First-principles data

* Cs$_2$SnN$_6$H$_{12}$ in #147: r2SCAN+rVV10 exfoliation energy normalised by in-plane area 20.1 meV Å⁻², layer exfoliation energy (ΔE$_{exf}$) 39 meV per atom, ionisation energy I of the free-standing layer 4.07 eV, depth of the monolayer conduction band minimum below the vacuum level 0.93 eV
* Sr$_2$PdAl intermetallic in #160: r2SCAN+rVV10 exfoliation energy normalised by in-plane area 41.3 meV Å⁻², layer exfoliation energy (ΔE$_{exf}$) 171 meV per atom, density of states D(E$_F$) of the free-standing layer 0.78 per eV per atom, work function W of the 2D sheet 2.82 eV, net magnetisation M of the isolated layer 0.14 μB per formula unit
* bismuth iridium sulfide (BiIrS$_2$) in #156: r2SCAN+rVV10 exfoliation energy normalised by in-plane area 60.2 meV Å⁻², layer exfoliation energy (ΔE$_{exf}$) 163 meV per atom, E$_{exf}$ (lower-energy stacking) 65.5 meV Å⁻², density of states D(E$_F$) of the free-standing layer 0.18 per eV per atom, electrostatic potential step across the monolayer 2.97 eV
* niobium selenide (NbSe$_2$) in #194, layer: kind 1 of 2: r2SCAN+rVV10 exfoliation energy normalised by in-plane area 25.1 meV Å⁻², layer exfoliation energy (ΔE$_{exf}$) 88 meV per atom, density of states D(E$_F$) of the free-standing layer 0.67 per eV per atom, work function W of the 2D sheet 5.06 eV, layer thickness d (between outermost atomic centres) 3.29 Å
* PtCr2O8 in C2/m: r2SCAN+rVV10 exfoliation energy normalised by in-plane area 20.1 meV Å⁻², layer exfoliation energy (ΔE$_{exf}$) 42 meV per atom, ionisation energy I of the free-standing layer 8.11 eV
* barium rhodium oxide (Ba$_8$Rh$_2$O) in #12: r2SCAN+rVV10 exfoliation energy normalised by in-plane area 35.8 meV Å⁻², layer exfoliation energy (ΔE$_{exf}$) 212 meV per atom, E$_{exf}$ (lower-energy stacking) 36.4 meV Å⁻², density of states D(E$_F$) of the free-standing layer 0.55 per eV per atom, work function W of the 2D sheet 2.55 eV
* InSbSe$_3$ in #36: r2SCAN+rVV10 exfoliation energy normalised by in-plane area 17.0 meV Å⁻², layer exfoliation energy (ΔE$_{exf}$) 46 meV per atom, E$_{exf}$ (lower-energy stacking) 18.0 meV Å⁻²
* CuI$_2$O$_6$ in #11: r2SCAN+rVV10 exfoliation energy normalised by in-plane area 38.1 meV Å⁻², layer exfoliation energy (ΔE$_{exf}$) 66 meV per atom, ionisation energy I of the free-standing layer 5.84 eV
* manganese iridium telluride (Mn$_2$IrTe$_6$) in #162: r2SCAN+rVV10 exfoliation energy normalised by in-plane area 24.8 meV Å⁻², layer exfoliation energy (ΔE$_{exf}$) 112 meV per atom, exfoliation energy E$_{exf}$ with the layer frozen at its bulk geometry 33.1 meV Å⁻², density of states D(E$_F$) of the free-standing layer 0.23 per eV per atom, work function W of the 2D sheet 4.95 eV
* Sb4O5F2 in P21/c: r2SCAN+rVV10 exfoliation energy normalised by in-plane area 23.0 meV Å⁻², layer exfoliation energy (ΔE$_{exf}$) 71 meV per atom, ionisation energy I of the free-standing layer 6.72 eV
* SrCaIrZn in R3m: r2SCAN+rVV10 exfoliation energy normalised by in-plane area 38.3 meV Å⁻², layer exfoliation energy (ΔE$_{exf}$) 153 meV per atom, density of states D(E$_F$) of the free-standing layer 0.86 per eV per atom, electrostatic potential step across the monolayer 0.17 eV, layer thickness d (between outermost atomic centres) 3.67 Å
* SnZrSe$_3$S in #31: r2SCAN+rVV10 exfoliation energy normalised by in-plane area 16.9 meV Å⁻², layer exfoliation energy (ΔE$_{exf}$) 70 meV per atom, electrostatic potential step across the monolayer 0.05 eV
* YTeI in #59: r2SCAN+rVV10 exfoliation energy normalised by in-plane area 13.5 meV Å⁻², layer exfoliation energy (ΔE$_{exf}$) 60 meV per atom, ionisation energy I of the free-standing layer 5.89 eV
* chromium tantalum sulfide (CrTa$_2$S$_6$) in #12: r2SCAN+rVV10 exfoliation energy normalised by in-plane area 20.1 meV Å⁻², layer exfoliation energy (ΔE$_{exf}$) 67 meV per atom, E$_{exf}$ (lower-energy stacking) 21.5 meV Å⁻², density of states D(E$_F$) of the free-standing layer 0.27 per eV per atom, work function W of the 2D sheet 5.35 eV
* ZrAs$_2$Te in #6: r2SCAN+rVV10 exfoliation energy normalised by in-plane area 19.9 meV Å⁻², layer exfoliation energy (ΔE$_{exf}$) 70 meV per atom, E$_{exf}$ (lower-energy stacking) 21.3 meV Å⁻²
* Nb$_2$SeBr$_3$ in #12: r2SCAN+rVV10 exfoliation energy normalised by in-plane area 16.5 meV Å⁻², layer exfoliation energy (ΔE$_{exf}$) 58 meV per atom, E$_{exf}$ (lower-energy stacking) 17.1 meV Å⁻², density of states D(E$_F$) of the free-standing layer 0.11 per eV per atom, electrostatic potential step across the monolayer 0.95 eV